Q: What does r²SCAN give for Ba2 Cu1 Ga4 Zn3 [P-4m2]?
A: The interband contribution to ε_2 at 3 eV is 13 and the interband contribution to ε_2 at 5 eV is 5.4.